cubic HfV2O7 (No. 205) by r2SCAN+rVV10 → formation energy -2.91 eV per atom
(010)-oriented Ga5 In1 Mg6 surface (No. 12), d_slab = 6.4 Å by DFT (LDA) (remark: doubtful: it includes the strain energy of another functional's geometry) → surface energy 0.90 J/m²